Computed values

Compound & Case & Functional & Remark & Result \\
\hline
Al40O60 glass & Si on the O site, mean over sites & HSE06 & this method failed its lab check; a learned potential made the glass & (2+/+) defect level above the top of the valence band 3.82 eV; (2+/+) defect level below the bottom of the conduction band 1.64 eV; (+/0) defect level above the top of the valence band 3.54 eV; (+/0) defect level below the bottom of the conduction band 1.92 eV; (0/−) defect level above the top of the valence band 5.11 eV; (0/−) defect level below the bottom of the conduction band 0.36 eV \\
SnO2-Ga2O3-In2O3 glass (22.6 mol% Ga2O3 and 6.5 mol% In2O3, balance SnO2) & - & r2SCAN+rVV10 & a learned potential made the glass & ρ 6.259 g cm⁻³; Young modulus 126.917 GPa; cation coordination number (mean) 5.505; mean bond length 2.029 Å; energy of formation -1.829 eV per atom \\
TiO2-Ta2O5 glass (molar ratio 85.7:14.3) & - & r2SCAN+rVV10 & a learned potential made the glass & ρ 5.08 g cm⁻³ \\
S58As31Ag11 glass & - & r2SCAN+rVV10 & a learned potential made the glass; this method failed its lab check; its conductivities tend to be low & Allen-Feldman thermal conductivity at 300 K 0.199 W/m-K; thermal diffusivity κ/(ρc) at 300 K 0.126 mm²/s \\